First-principles data

Compound & Symmetry & Case & Method & Remark & Result \\
\hline
La$_{2}$Ni$_{3}$IrP$_{4}$ & No. 115 & - & r²SCAN & - & Ir-site μ$_{spin}$ magnitude (incl. SOC) 0.34 Bohr magnetons; net spin moment μ$_{S}$ from a spin-orbit calculation 1.14 μB per formula unit \\
Y$_{2}$GaSi$_{3}$ & No. 44 & - & r²SCAN & - & modulus of rigidity 39.7 GPa; Young's modulus of elasticity 104 GPa; Poisson ratio 0.31; mass density 4.71 g/cc; B 87.6 GPa; A$_{U}$ 0.28 \\
TlCo2PaO6 & Cmcm & - & r2SCAN+U & - & EFG tensor eigenvalue V$_{zz}$ for Tl 13.7 ×10²¹ V/m²; electric field gradient asymmetry η at the thallium nucleus 0.14; EFG tensor eigenvalue V$_{zz}$ for Co 7.32 ×10²¹ V/m²; electric field gradient asymmetry η at the cobalt nucleus 0.86; magnitude of C$_{Q}$(Co) 74.3 MHz; highest pure quadrupole resonance frequency of cobalt 14.7 MHz \\
Sr$_{2}$AgAu & No. 26 & - & r²SCAN & - & Sr 4d partial density of states at the Fermi level per eV per Sr atom 0.56; Ag 4d partial density of states at the Fermi level per eV per Ag atom 0.024; Au 5d partial density of states at the Fermi level per eV per Au atom 0.034 \\
YCuIn4 & Cmcm & - & r²SCAN & - & ħω_p (intraband, unscreened) 4.63 eV; lowest of the three principal unscreened plasma energies 4.35 eV; energy of the lowest plasmon mode 12.06 eV; −ε′/ε″ (633 nm) 0.39; solar-weighted absorptance of an optically thick sample 30 %; daylight transmittance of a 10 nm film 15 % \\
Ca$_{2}$TiTaN$_{4}$ & No. 10 & - & r²SCAN & - & atomic volume 11.8 Å³/atom \\
Cd$_{2}$PtBr$_{8}$ & No. 12 & - & r2SCAN+rVV10 shifted to the HSE06 gap & - & long-wavelength refractive index 2.33; electronic part of the relative permittivity (ε$_{el}$) 5.41; refractive index at a wavelength of 589 nm 2.73; long-wavelength refractive-index anisotropy 0.319; birefringence (λ = 589 nm) 0.684; optical absorption edge at 1 μm⁻¹ (direct transitions only) 2.49 eV \\
CaYPtGa & No. 38 & - & r²SCAN & - & ħω_p (intraband, unscreened) 3.36 eV; lowest of the three principal unscreened plasma energies 2.98 eV; energy of the lowest plasmon mode 12.77 eV; −ε′/ε″ (633 nm) 0.73; solar-weighted absorptance of an optically thick sample 39 %; daylight transmittance of a 10 nm film 37 % \\
Ba1 Cu1 Ir1 O6 & C2 & - & r²SCAN & - & ΔE$_{hull}$ 76 meV per atom; atomisation energy per atom 4.55 eV/atom; mass density 6.13 g/cc; formation energy with SOC -1.215 eV/atom \\
Gd$_{2}$SnI$_{2}$ & No. 164 & 119Sn nuclear gamma resonance (NGR) spectrum & r2SCAN+rVV10 & - & Sn Mössbauer isomer shift with respect to CaSnO$_{3}$ or SnO$_{2}$ 1.88 mm/s; tin quadrupole splitting Δ 0.07 mm/s; EFG tensor eigenvalue V$_{zz}$ for Sn -0.84 ×10²¹ V/m²; electric field gradient asymmetry η at the tin nucleus 0.00 \\
Sr$_{4}$Au$_{3}$Sn & No. 25 & - & r²SCAN & - & ΔH$_{f}$ -0.76 eV/atom \\
TlTiSbO$_{4}$ & No. 11 & - & r2SCAN+rVV10 & - & CBM effective mass 1.50 mₑ \\
RbUO$_{3}$I & No. 11 & - & HSE & - & computed band gap 2.64 eV \\
Ba$_{2}$Pd$_{6}$AlB & No. 166 & - & r²SCAN & - & number of 5p electrons per barium atom in filled states 5.9; centre of gravity of the occupied Ba 5p states with respect to the Fermi energy -13.41 eV; number of 4d electrons per palladium atom in filled states 9.4; centre of gravity of the occupied Pd 4d states with respect to the Fermi energy -3.05 eV; number of 3p electrons per aluminum atom in filled states 2.3; centre of gravity of the occupied Al 3p states with respect to the Fermi energy -2.67 eV \\
La$_{4}$Sb$_{2}$PN$_{2}$ & No. 12 & - & r2SCAN+rVV10 & - & number of 5p electrons per antimony atom in filled states 3.6; centre of gravity of the occupied Sb 5p states with respect to the Fermi energy -1.80 eV; number of 3p electrons per phosphorus atom in filled states 3.8; centre of gravity of the occupied P 3p states with respect to the Fermi energy -1.31 eV; number of 2p electrons per nitrogen atom in filled states 3.8; centre of gravity of the occupied N 2p states with respect to the Fermi energy -1.78 eV \\
CuTi4N3 & P63/mmc & - & HSE & - & computed band gap 0.00 eV \\
RuAl12 & Im-3 & - & r²SCAN & metallic, and in good metals electrons carry most of the heat & ratio of bulk to shear moduli (K/G) 1.47; v$_{l}$ 7.56 km/s; transverse wave speed c$_{T}$ 4.52 km/s; v$_{m}$ 5.00 km/s; Debye temp. 591 K; lower limit of lattice thermal conductivity 1.5 W/m·K \\
YTiNi & No. 129 & - & r²SCAN & - & average volume of yttrium atoms by Bader partitioning 18.3 Å3; average volume of titanium atoms by Bader partitioning 12.4 Å3; average volume of nickel atoms by Bader partitioning 27.4 Å3 \\
RbV$_{2}$IO$_{8}$ & No. 12 & - & r²SCAN & - & shortest V–O distance 1.61 Å; shortest I–O distance 2.05 Å; shortest Rb–O distance 2.98 Å \\
NiRu$_{2}$Pt & No. 25 & - & r²SCAN & - & number of 3d electrons per nickel atom in filled states 8.8; centre of gravity of the occupied Ni 3d states with respect to the Fermi energy -1.89 eV; number of 4d electrons per ruthenium atom in filled states 7.2; centre of gravity of the occupied Ru 4d states with respect to the Fermi energy -3.18 eV; number of 5d electrons per platinum atom in filled states 8.9; centre of gravity of the occupied Pt 5d states with respect to the Fermi energy -4.06 eV \\
Sr$_{2}$Al$_{2}$Si & No. 12 & - & r²SCAN & - & ε$_{1}$ at 633 nm 4.5; Im(ε) at 633 nm 16 \\
TlAuZrSe$_{3}$ & No. 11 & - & r2SCAN+rVV10 & - & shortest Au–Se distance 2.54 Å; shortest Zr–Se distance 2.65 Å; shortest Tl–Se distance 3.26 Å \\
CaMg$_{7}$ & No. 225 & - & r²SCAN & - & EFG tensor eigenvalue V$_{zz}$ for Ca 0.00 ×10²¹ V/m² \\
YCuGa$_{2}$ & No. 65 & - & r²SCAN & - & atomic volume 18.3 Å³/atom \\